{"formula": "reaction Ir(cod)(Cp)* → Ir(cyclo[CCHCHCHCH])(cod)* + H* on Ir(211) precovered with 5.5 H per nm²", "case": "1.82 nm² cell, cod: 1,5-cyclooctadiene", "xc": "RPBE//rev-vdW-DF2", "remark": "the barrier may be far too high, as the path may not begin at the reactant's lowest pose; the clean surface's value is doubtful", "transition-state destabilisation relative to the clean surface, both energies referenced to the gas (positive = less stable) [eV]": 1.07}
{"formula": "reaction Ru(cymene)(chd)* → Ru(cymene)* + chd* on Ru(10-15) precovered with 5.9 CO per nm²", "case": "1.69 nm² cell, chd: 1,3-cyclohexadiene, cymene: p-cymene", "xc": "r2SCAN+rVV10//rev-vdW-DF2", "remark": "the same calculation in rev-vdW-DF2 missed its lab check on clean surfaces' barriers", "transition-state destabilisation relative to the clean surface, both energies referenced to the gas (positive = less stable) [eV]": 1.28}